Computed values

Bi2FeO6 (P-1) / r²SCAN / maximum local magnetic moment: 1.21 μB / saturation magnetic polarisation J_s: 0.00 T / energy of the lowest non-ferromagnetic order relative to the ferromagnetic state: -12 meV per magnetic atom
zircon-type YAsO4 (I41/amd) / DD-r²SCANH with spin-orbit coupling / computed energy band gap: 7.76 eV
orthorhombic V10Ge3Si3 (Fmm2) / r²SCAN / maximum local magnetic moment: 0.74 μB / saturation magnetic polarisation J_s: 0.00 T / unsigned degree of spin polarisation at E_F: 0.00 % / energy of the lowest non-ferromagnetic order relative to the ferromagnetic state: -4 meV per magnetic atom
tetragonal MgCdGe2P4 (I-4) / Boltzmann equation in r²SCAN+rVV10 / max/min LTC anisotropy at room temperature (DFT-r2SCAN + BTE): 1.08 / minimum over directions of the lattice thermal conductivity κ_l at room temperature from r2SCAN Boltzmann transport: 12.81 W/mK / mode-averaged phonon linewidth normalized by frequency at room temperature in r2SCAN with van der Waals corrections: 0.7 % / direction-averaged lattice contribution to the thermal conductivity at room temperature from Boltzmann transport theory at the r2SCAN level: 13.52 W/mK
PbLa2Te4 (I-42d) / HSE / ε(0): 57.5
ZnIn2GeN4 (I-42m) / HSE06+D3 / computed energy band gap: 1.69 eV
orthorhombic vanadium monoxide (VO) (Pmmn), temperature: 300, mass of: O, mass: 51.0 / Boltzmann equation in r²SCAN+U, with O's mass set to 51 (remark: without scattering by spins) / b-axis κ_L at room temperature (r2SCAN+U, phonon BTE, one element's mass altered): 62.94 W/mK / r²SCAN+U Boltzmann transport lattice thermal conductivity κ_lat along c at room temperature with one element assigned a different mass: 61.30 W/mK
cubic silver sulphate (Ag2SO4) (Fd-3m) / r²SCAN / high-frequency dielectric constant ε_∞ (r2SCAN): 3.80